Calculated properties

Formula & Case & Theory & Remark & kB T² d ln k/dT for the reaction from the adsorbed state at 250 °C [eV] & Common logarithm of the forward reaction rate coefficient (per second, from the adsorbed state) at 250 °C & Common logarithm of the rate coefficient for the reverse process (per second) at 250 °C & log10 of the site-normalized forward reaction rate in s⁻¹ at 250 °C, treating the reaction as irreversible \\
\hline
bare TiN(100) & reaction RuO4 → RuO3* + O* at a full inhibitor layer of 1-octanethiol (bound by OctSH → C8H17S* + ½ H2; 5.6 per nm²), less one molecule per cell,, 1.78 nm² cell, gas at 10 Pa & transition-state theory on optB88-vdW//r²SCAN+rVV10 & not checked against measurements; from a constrained structure, not a true saddle; the reference layer relaxed to a lower form; with estimated vibrations & 1.13 & 2.3 & 8.9 & 2.3 \\
Mo(110)-(2×1)-O (0.5 ML, threefold hollow sites) & reaction Ru(tmm)(CO)3 → RuC6H6O2* + CO* (Ru(tmm)(CO)3 = tricarbonyl(trimethylenemethane)ruthenium) at a full inhibitor layer of butanethiol (bound by BuSH → C4H9S* + ½ H2; 5.0 per nm²), less one molecule per cell,, 1.82 nm² cell, gas at 10 Pa & transition-state theory on rev-vdW-DF2//r²SCAN+rVV10 & not checked against measurements; a higher saddle may lie on the way; an unconfirmed saddle; the reference layer relaxed to a lower form; with estimated vibrations & 2.27 & -9.4 & 3.1 & -20.2 \\